Simulation summary

Formula & Space group & Theory & Volume [Å³ per atom] \\
\hline
orthorhombic Cs$_{4}$CuAgNb$_{2}$S$_{8}$ & F222 & r2SCAN & 32.2 \\
NiCu2Zn3 & P4/mmm & PBEsol & 12.1 \\
orthorhombic ordered TiIrSi$_{0.5}$Ge$_{0.5}$ & Pmn2$_{1}$ & HSE06 & 14.7 \\
layered perovskite NaLaTiO$_{4}$ & - & r²SCAN+D3(BJ) & 13.1 \\